Computed values

Crystal  Case  Method  Remark  Result
(001)-oriented Si0.25Ge0.75 (2×1 surface, H-capped apart from the active site)  band of the symmetric Ge-H stretch of GeH3 bonded to Si (2 modes per cell) at the reacting site after the step Ge2H6(g) → GeH3* + GeH3* (at the two atoms of one dimer (bare Si and bare Si)), 2.5 nm² cell  r2SCAN+rVV10  not checked against measurements; this method's intensities are noisy on Si and Ge, and weak ones by twofold or more; the product may have lower forms  absolute IR intensity A per cell (E-field perpendicular to the surface) 57 km/mol
amorphous InGaZnO4 with a low mass density of 4.75 g cm⁻³  Ga atom (bonded to 5 O; to 4 O without the defect; 3.71 Å from the defect) at an O vacancy holding one H (charge +1; as H on metal; the missing O was bonded to 2 Ga and 1 Zn; nearest metals Zn at 2.0 Å, Ga at 2.5 Å, Ga at 3.3 Å, In at 3.6 Å and In at 3.7 Å)  DFT-r2SCAN  not checked against measurements; a learned potential made the glass; includes a lasting rearrangement of the glass; without the cell's charged background, about 0.2 eV higher per unit of positive charge; with the core hole its sign may differ  ΔEB(Ga 1s, initial state) with respect to the pristine-film Ga average 0.15 eV; ΔEB(Ga 1s, initial state) with respect to the same site in the defect-free cell 0.05 eV
amorphous In-Ga-Zn oxide (In:Ga:Zn = 2:1:1)  Ga atom (bonded to 4 O; 3.53 Å from the defect) at interstitial H (charge +1; as a hydroxyl; nearest metals Zn at 2.2 Å, Ga at 2.4 Å, Zn at 2.4 Å, In at 2.6 Å and In at 2.8 Å)  LAK on r2SCAN geometries  such values missed their lab check; a learned potential made the glass  ⁷¹Ga quadrupolar coupling constant C_Q 20.8 MHz
the reaction RhCp(CO)2* → RhCp(CO)* + CO* on Rh(111) precovered with 1.3 (Cp) per nm²  1.57 nm² cell  optB88-vdW//rev-vdW-DF2  the same calculation in rev-vdW-DF2 missed its lab check on clean surfaces' barriers; the clean surface's value is doubtful  ΔETS relative to the clean surface (gas-phase reference for both) -0.04 eV
gas-phase dissociation AsH2(OiPr)⁺ → AsH(OiPr) + H⁺  -  ωB97M-V//ωB97X-D3(BJ)  not checked against measurements; the ion is at best metastable  fragmentation energy at 0 K 7.46 eV
AlN(0001), with OH on three in four of the top Al atoms and H2O on the rest  band of the O-H stretch of hydrogen-bonded OH2 bonded to Al (the 4th highest in wavenumber of 6 such; one mode per cell), 1.0 nm² cell  r2SCAN+rVV10  the slab has an unscreened polarization field; noisy force constants  harmonic frequency 2809 cm⁻¹; harmonic wavenumber ν̃ of the deuterated analogue (D instead of H) 2056 cm⁻¹
gaseous IrMeF3  name: trifluoro(methyl)iridium  ωB97M-V without VV10//ωB97X-D3(BJ)  not checked against measurements; a ground state's spin is unsure  isotropic static electronic polarizability 8.32 Å3
gas-phase reaction PbEt2 → PbEt + Et  -  a collision-limit estimate on ωB97M(2)//PBE0-D3(BJ)  not checked against measurements  log10 of the upper-bound first-order rate constant (s⁻¹) in the high-pressure limit at 200 °C 1.2; log10 of the upper-bound first-order rate constant (s⁻¹) in the high-pressure limit at 300 °C 4.4; log10 of the upper-bound first-order rate constant (s⁻¹) in the high-pressure limit at 400 °C 6.7
aqueous-phase [Ru(NH2OH)3(H2O)3]3+  octahedral, doublet, ligand bound by 2 O on N and 1 amine N, protonated at O on N and amine N ×2; ligand, in any protonation state: hydroxylamine  B3LYP-D4/C-PCM with no outer waters  -  shortest bond length from Ru to the ligand's O on N 1.957 Å; longest bond length from Ru to the ligand's O on N 1.967 Å; d(Ru–N_amine) 2.069 Å; length of the shortest Ru–OH₂ bond 2.098 Å; longest Ru–OH2 bond length 2.143 Å
amorphous HfO2 with 6.7 OH per 100 Å² of surface  reaction OH* + Hhfac → hfac* + H2O (Hhfac = hexafluoroacetylacetone (enol)), 1.19 nm² cell, gas at 10 Pa  transition-state theory on optB88-vdW//r2SCAN+rVV10  r2SCAN+rVV10 missed its lab check on sticking probabilities; one patch of a glass that a learned potential made; with estimated vibrations  log10 of the fraction of impinging molecules that react at 250 °C -0.1
NiAs-type IrSb  r2SCAN structure  DFT-HSE06  the lattice has imaginary phonons at 295 K in one or more functionals  average Fermi velocity 10.5 ×10⁵ m/s
polar Pca2₁ Hf0.5Zr0.5O2 containing Sr on 3.12% of cation sites together with compensating O-site vacancies on 1.56% of O sites  stress-free, one quasi-random Zr16Hf15SrO63 cell, uniform polarization reversal with the polar and spacer layers swapping roles  DFT (LDA)  the same calculation in r2SCAN+rVV10 missed its lab check; real films switch at far lower fields  forward-switching intrinsic Ec, from the steepest gradient of the energy–polarization path 10.4 MV/cm; intrinsic coercive field for backward switching, from the steepest slope of the energy path 9.4 MV/cm